Simulation summary

Within r2SCAN meta-GGA, rhombohedral ZrCo$_4$Ga$_3$ [R$\bar{3}$m] is found to have a mean Bader basin volume (Zr) of 12.3 Å³, a mean Bader basin volume (Co) of 13.1 Å³ and a mean Bader basin volume (Ga) of 12.7 Å³.
Within r2SCAN meta-GGA, monoclinic TiSn$_9$O$_{20}$ [C2/m] is found to have an elastic constant (C46) of 26.3 GPa.
ZnMnAs2O7 [P21/c] was studied in r2SCAN+U, where its field gradient Vzz (Zn) equals -2.05 ×10²¹ V/m², its field gradient's asymmetry (Zn) equals 0.82, its quadrupole coupling size (Zn) equals 6.06 MHz, its highest NQR line (Zn) equals 1.65 MHz, its field gradient Vzz (Mn) equals 5.45 ×10²¹ V/m² and its field gradient's asymmetry (Mn) equals 0.14.
Within r2SCAN+rVV10, Tl3Mg2USe6 [C2/m] is found to have an energy of formation of -1.08 eV/atom.
cubic RbNa$_3$Pa$_4$O$_{12}$ [Im$\bar{3}$] was studied in r2SCAN shifted to the HSE06 gap + SOC, where its onset of direct absorption at 10 per μm equals 5.67 eV, its direct absorption at 589 nm equals 0.00 per μm and its efficiency of an ideal solar cell 0.5 μm thick by direct absorption equals 0.0 %.
Within r2SCAN meta-GGA, CsBrF4 [C2/c] is found to have an energy of formation of -1.75 eV/atom.
Al2 Au2 Pr1 [P4/nmm, tetragonal] was studied in r2SCAN meta-GGA (remark: 4f levels left out), where its calculated band gap with spin-orbit coupling equals 0.00 eV.
Within r2SCAN meta-GGA, Sc6PdGe2 [P-62m] is found to have a site moments (Pd) of 0.09 μB and a site moments (Ge) of -0.06 μB.
Within r2SCAN meta-GGA, tetragonal MgTa$_2$Ni$_9$ [P4/mmm] is found to have a states at the Fermi level per eV per atom of its element (Ta 5d) of 0.13 and a states at the Fermi level per eV per atom of its element (Ni 3d) of 0.069.
Within r2SCAN meta-GGA, cubic GdCu$_4$Tl [F$\bar{4}$3m] is found to have an energy of formation of -0.17 eV/atom.
monoclinic CoPt$_3$Ge$_4$ [Pm] was studied in r2SCAN meta-GGA, where its plasma frequency equals 3.26 eV, its rms Fermi velocity equals 5.28 ×10⁵ m/s, its resistivity times mean free path equals 26.5 ×10⁻¹⁶ Ω m², its lowest plasma frequency equals 2.95 eV, its highest plasma frequency equals 3.56 eV and its resistivity times mean free path along best axis equals 25.2 ×10⁻¹⁶ Ω m².
ScTaRu [I4/mmm] was studied in r2SCAN meta-GGA, where its states at the Fermi level per eV per atom of its element (Sc 3d) equals 0.85, its states at the Fermi level per eV per atom of its element (Ta 5d) equals 0.49 and its states at the Fermi level per eV per atom of its element (Ru 4d) equals 0.32.